At the r²SCAN with hybrid band edges level, amorphous Er0.5Si0.5O1.5N0.17 on 4H-SiC (remark: a learned potential made the glass; this method failed a lab check: barrier for electrons; 4f levels left out) shows an electron barrier of 1.60 eV. At the r²SCAN+rVV10 level, ZnPtF6 (01-12)/monoclinic BiVO4 (010) shows a work of separation of 0.849 J/m², a shortest distance across of 2.03 Å and an interface dipole of 1.56 eV. At the r²SCAN+rVV10 level, MgBe2N2 (0001)/MgO (100), fit 2 shows a work of separation of 0.510 J/m², a shortest distance across of 1.88 Å and an interface dipole of 0.845 eV. According to r²SCAN+rVV10 with HSE06 band edges, the TaRuSb (100)/Ba2ZrO4 (001) interface, fit 2 has a valence offset (film less substrate) of 2.15 eV and a conduction offset (film less substrate) of -1.21 eV.